DFT results

Task: estimate the DFT (r2SCAN) result for EuNi₂As₂ (I4/mmm, tetragonal).
Answer: band centre from the Fermi level (filled shells, As 4s) -12.00 eV, electrons per atom (filled shells, As 4p) 3.6 and band centre from the Fermi level (filled shells, As 4p) -4.32 eV

Q: What does r2SCAN+rVV10 give for Ba₂LaTe₃ (P3̄m1, trigonal)?
A: The band centre from the Fermi level (filled shells, Te 5s) is -11.71 eV, the electrons per atom (filled shells, Te 5p) is 5.1 and the band centre from the Fermi level (filled shells, Te 5p) is -3.40 eV.

Q: What does r2SCAN+U+rVV10 give for Tl₂CrBr₄ (I4/mmm, tetragonal)?
A: The band centre from the Fermi level (filled shells, Br 4p) is -3.85 eV.

Task: estimate the DFT (r2SCAN) result for Pu₃SnC (Pm3̄m, cubic).
Answer: band centre from the Fermi level (filled shells, Sn 5p) -2.00 eV, electrons per atom (filled shells, C 2p) 2.9 and band centre from the Fermi level (filled shells, C 2p) -2.66 eV

Q: What does DFT (r2SCAN) give for Y₃C₂Sb (P6₃/mmc, hexagonal)?
A: The band centre from the Fermi level (filled shells, Sb 5p) is -2.35 eV.

Task: estimate the r2SCAN+rVV10 result for BaThTe4 (C2/m).
Answer: band centre from the Fermi level (filled shells, Te 5s) -11.35 eV, electrons per atom (filled shells, Te 5p) 4.5 and band centre from the Fermi level (filled shells, Te 5p) -3.00 eV

Task: estimate the DFT (r2SCAN) result for LaNiPdAs₂ (P4/nmm, tetragonal).
Answer: band centre from the Fermi level (filled shells, Pd 4d) -3.22 eV, electrons per atom (filled shells, As 4s) 1.6, band centre from the Fermi level (filled shells, As 4s) -11.58 eV, electrons per atom (filled shells, As 4p) 3.6 and band centre from the Fermi level (filled shells, As 4p) -3.90 eV

Task: estimate the r2SCAN+rVV10 result for La₇AsP₅ (Cmcm, orthorhombic).
Answer: band centre from the Fermi level (filled shells, As 4p) -2.56 eV, electrons per atom (filled shells, P 3p) 3.8 and band centre from the Fermi level (filled shells, P 3p) -2.43 eV

Q: What does DFT (r2SCAN) give for CsTaNiS₃ (P2₁/m, monoclinic)?
A: The band centre from the Fermi level (filled shells, S 3p) is -4.47 eV.

Task: estimate the r2SCAN+rVV10 result for Ba₂AlBi₂ (Ibam, orthorhombic).
Answer: band centre from the Fermi level (filled shells, Bi 6p) -2.57 eV

Task: estimate the DFT (r2SCAN) result for InIr₃Te₅ (P2/m, monoclinic).
Answer: band centre from the Fermi level (filled shells, Te 5s) -12.59 eV, electrons per atom (filled shells, Te 5p) 4.0 and band centre from the Fermi level (filled shells, Te 5p) -4.53 eV

Task: estimate the DFT (r2SCAN) result for HfTiCAs (P6₃mc, hexagonal).
Answer: band centre from the Fermi level (filled shells, As 4s) -11.19 eV, electrons per atom (filled shells, As 4p) 3.7 and band centre from the Fermi level (filled shells, As 4p) -3.21 eV

Q: What does DFT (r2SCAN) give for Li₄AmSb₂ (R3̄m, rhombohedral)?
A: The band centre from the Fermi level (filled shells, Sb 5p) is -2.51 eV.

Task: estimate the r2SCAN+rVV10 result for GaBi (P4/nmm).
Answer: band centre from the Fermi level (filled shells, Bi 6p) -2.92 eV

Q: What does r2SCAN+rVV10 give for CaLa₂ScTe₄ (P2/m, monoclinic)?
A: The band centre from the Fermi level (filled shells, Te 5s) is -12.38 eV, the electrons per atom (filled shells, Te 5p) is 4.7 and the band centre from the Fermi level (filled shells, Te 5p) is -4.07 eV.

Task: estimate the r2SCAN+rVV10 result for PbSn₂As₂ (R3̄m, rhombohedral).
Answer: band centre from the Fermi level (filled shells, Sn 5p) -3.92 eV, electrons per atom (filled shells, As 4s) 1.6, band centre from the Fermi level (filled shells, As 4s) -11.04 eV, electrons per atom (filled shells, As 4p) 3.6 and band centre from the Fermi level (filled shells, As 4p) -3.30 eV

Task: estimate the r2SCAN+rVV10 result for Fr₂TlAuCl₆ (Fm3̄m, cubic).
Answer: band centre from the Fermi level (filled shells, Cl 3p) -2.81 eV

Task: estimate the r2SCAN+rVV10 result for Cs3In2I5Br2 (I4/mmm).
Answer: band centre from the Fermi level (filled shells, I 5p) -3.00 eV, electrons per atom (filled shells, Br 4p) 5.6 and band centre from the Fermi level (filled shells, Br 4p) -3.11 eV

Q: What does r2SCAN+rVV10 give for SrLa3Sb3 (P213)?
A: The band centre from the Fermi level (filled shells, Sb 5p) is -2.53 eV.

Task: estimate the DFT (r2SCAN) result for Ti₁₀AlSb₅ (I422, tetragonal).
Answer: band centre from the Fermi level (filled shells, Sb 5p) -3.96 eV

Task: estimate the r2SCAN+rVV10 result for CsRhUS₃ (Cmcm, orthorhombic).
Answer: band centre from the Fermi level (filled shells, U 5f) -1.02 eV, electrons per atom (filled shells, S 3p) 4.4 and band centre from the Fermi level (filled shells, S 3p) -3.61 eV

Q: What does r2SCAN+rVV10 give for Ba₂MnPuSe₅ (Cmc2₁, orthorhombic)?
A: The band centre from the Fermi level (filled shells, Pu 5f) is -1.61 eV, the electrons per atom (filled shells, Se 4p) is 4.9 and the band centre from the Fermi level (filled shells, Se 4p) is -2.30 eV.

Task: estimate the r2SCAN+rVV10 result for Ag₂HgGeTe₂Se₂ (Fmm2, orthorhombic).
Answer: band centre from the Fermi level (filled shells, Se 4p) -3.25 eV

Task: estimate the r2SCAN+rVV10 result for LaHfBi3 (Pbcm).
Answer: band centre from the Fermi level (filled shells, Bi 6s) -10.81 eV, electrons per atom (filled shells, Bi 6p) 3.4 and band centre from the Fermi level (filled shells, Bi 6p) -2.42 eV